Computed values

the gas-phase ion-pair formation e⁻ + GeF(OH) → GeF⁺ + OH⁻ + e⁻; ωB97M-V//ωB97X-D3(BJ) (remark: not checked against measurements); thermochemical threshold at 0 K: 10.32 eV
the gas-phase dissociative electron attachment e⁻ + Ta(OEt) → Ta⁻ + OEt; r²SCAN-D4//ωB97X-D3(BJ) (remark: not checked against measurements; an atom's spin-orbit lowering may be too small; a structure keeps a stray imaginary mode); thermochemical threshold at 0 K: 4.06 eV
gas-phase dissociative ionization e⁻ + 1-C4F8 → C2F5 + C2F3⁺ + 2 e⁻, parent molecule: octafluoro-1-butene; PBE0-D3(BJ)//ωB97X-D3(BJ) (remark: a ground state's spin is unsure); thermochemical threshold at 0 K: 14.19 eV
gas-phase ion-pair formation e⁻ + MoCpH(CO) → MoCpH⁻ + CO⁺ + e⁻; r²SCAN-D4//ωB97X-D3(BJ) (remark: not checked against measurements); thermochemical threshold at 0 K: 14.91 eV
the gas-phase dissociative electron attachment e⁻ + TaOI → TaO⁻ + I; CCSD(T)//ωB97X-D3(BJ) (remark: not checked against measurements; a ground state's spin is unsure); thermochemical threshold at 0 K: 1.86 eV
the gas-phase dissociative electron attachment e⁻ + SnH3(SMe) → SnH2(SMe) + H⁻; ωB97M-V//ωB97X-D3(BJ) (remark: not checked against measurements); thermochemical threshold at 0 K: 2.32 eV
gas-phase ion-pair formation e⁻ + nPrOH → C2H5⁻ + CH2OH⁺ + e⁻, parent molecule: 1-propanol; CCSD(T)//ωB97X-D3(BJ) (remark: not checked against measurements); thermochemical threshold at 0 K: 11.36 eV
gas-phase ion-pair formation e⁻ + Zn(NHMe) → Zn⁺ + NHMe⁻ + e⁻; B2GP-PLYP-D3(BJ)//ωB97X-D3(BJ) (remark: not checked against measurements); thermochemical threshold at 0 K: 9.60 eV
gas-phase dissociative electron attachment e⁻ + W(iPr)Cl5 → WCl5⁻ + iPr; PBE0-D3(BJ)//ωB97X-D3(BJ) (remark: not checked against measurements); thermochemical threshold at 0 K: -2.54 eV
reaction ZnH(CF<sub>3</sub>)(g) + e⁻ → Zn(CF<sub>3</sub>)⁺(g) + H(g) + 2e⁻; CCSD(T)//ωB97X-D3(BJ) (remark: not checked against measurements); thermochemical threshold at 0 K: 11.62 eV
the gas-phase dissociative electron attachment e⁻ + GaCp → Ga⁻ + Cp; PBE0-D3(BJ)//ωB97X-D3(BJ) (remark: not checked against measurements; an atom's spin-orbit lowering may be too small); thermochemical threshold at 0 K: 3.27 eV
gas-phase dissociative electron attachment e⁻ + pyrrolidine → C4H8N⁻ (SMILES [CH]1CCCN1) + H; PBE0-D3(BJ)//ωB97X-D3(BJ) (remark: not checked against measurements); thermochemical threshold at 0 K: 4.13 eV